DFT results

r2SCAN+rVV10 run on bare Ru(0001), reaction Hf(NMe2)4 → C8H23HfN4* + H* (by C-H scission; Hf(NMe2)4 = tetrakis(dimethylamido)hafnium) at a full inhibitor layer of methanethiol (bound by MeSH → CH3S* + ½ H2; 6.3 per nm²), less one molecule per cell,, 1.57 nm² cell (remark: the inhibitors move aside, over an unknown barrier) finished: reacting C-H distance at the transition state = 1.61 Å, reacting H-Ru distance at the transition state = 1.69 Å, reacting C-Ru distance at the transition state = 2.46 Å
r2SCAN+rVV10 run on clean Cu(111), reaction RuCp2 → C10H9Ru* + H* (by C-H scission; RuCp2 = bis(cyclopentadienyl)ruthenium) at a full inhibitor layer of butanethiol (bound by BuSH → C4H9S* + ½ H2; 6.1 per nm²), less one molecule per cell,, 1.48 nm² supercell finished: reacting C-H distance at the transition state = 1.72 Å, reacting H-Cu distance at the transition state = 1.57 Å, reacting C-Cu distance at the transition state = 2.09 Å
r2SCAN+rVV10 run on clean W(110), reaction Hf(NMe2)4 → C8H23HfN4* + H* (by C-H scission; Hf(NMe2)4 = tetrakis(dimethylamido)hafnium) at a full inhibitor layer of p-toluidine (bound by toluidine → C7H8N* + ½ H2; 2.0 per nm²), 1.48 nm² supercell (remark: an unconfirmed saddle; the inhibitors move aside, over an unknown barrier) finished: reacting C-H distance at the transition state = 1.58 Å, reacting H-W distance at the transition state = 1.85 Å, reacting C-W distance at the transition state = 2.61 Å